Simulation summary

* Rb2MoF8 in Pnma: r2SCAN+rVV10 frequency of the most intense Raman mode above 50 cm⁻¹ 632 cm^-1, differential Raman cross-section per unit volume of the most intense peak above 50 cm⁻¹ 97.1 10⁻⁹ per cm and steradian, combined scattering efficiency of all Raman peaks above 50 cm⁻¹ (longitudinal optical phonons omitted) 219.3 10⁻⁹ per cm and steradian, fraction of the total integrated Raman intensity in the strongest peak 44 %, frequency of the highest optical mode at q = 0 neglecting LO–TO splitting 635 cm^-1